Computed values

Task: estimate the PET-OMat-S (machine-learned potential) result for ScZrRuFe (F-43m) ((001)-plane biaxial strain: -2.25%).
Answer: average volume per atom 15.8 Å³ per atom